First-principles data

A surface Si atom (bonded to 4 Ni and Si, and to Al of the adsorbate; 0.1 Å above the adsorbate-free surface's top heavy atom) beside reacted AlMe2Cl (split into CH3AlCl (on Ni and Si) and CH3 (on Si)) on bare (010) surface of NiSi (space group Pnma, b < a and b < c) (0.89 nm⁻² coverage) was studied in r²SCAN on r²SCAN+rVV10 geometries (remark: the thin slab distorts; the surface is metastable, as it has a lower form; other products may be lower), where its Bader charge of Si (ground state) equals -0.19 e and its Bader charge of Si (with the core hole, counting its charge) equals -0.83 e.

t-Hf₀.₅Zr₀.₅O₂ (space group P42/nmc) co-doped with 3.12% Gd and 3.12% Ga on cation sites plus 1.56% compensating V_O per O site (zero stress, one Hf₁₅Zr₁₅GdGaO₆₃ special quasirandom structure (SQS)) was studied in HSE06 on r²SCAN+rVV10 geometries (remark: not checked against measurements; 4f levels left out), where its highest filled level relative to the polar Pca21 phase's (aligned at the anions) equals -0.13 eV and its lowest empty level relative to the polar Pca21 phase's (aligned at the anions) equals 0.45 eV.

Within PBEsol on rescaled r²SCAN geometries, Mo₂N (space group I4₁/amd) (remark: not checked against measurements) is found to have a bulk ballistic conductance per area at 300 K (along [100]) of 0.954 ×10¹⁵ S/m².

a single nitrogen solute atom on a substitutional site 4.4 Å below the (110) surface of molybdenum (structural relaxation displaces nitrogen from the site) was studied in rev-vdW-DF2 (remark: this method missed its lab check on pure metals), where its substitution energy (N taken from gaseous NH3 minus 3/2 H2, Mo returned to solid Mo) equals 2.19 eV.